When the (111) surface of Sn (Fm-3m) (11.2 Å film) is calculated with DFT (PBEsol), the E_vac − EF is 4.21 eV. In experiments on Sn (β, I41/amd), the work function is 4.39 eV (photoelectric threshold).
When the (100) surface plane of lutetium nickel germanide LuNi2Ge2 (I4/mmm) (8.1-Å-thick slab) is calculated with DFT (PBE), the E_vac − EF is 4.33 eV.
We ran r2SCAN meta-GGA on P substituting for Se in a sheet of HfSeTe (under +2.4% of biaxial strain in its plane, 12.5% P) and found that its E_vac − EF is 5.72 eV.
When the (100) surface plane of hafnium titanium nitride HfTi5N6 (C2/m) (12.9-Å-thick slab) is calculated with DFT (PBE), the E_vac − EF is 2.90 eV.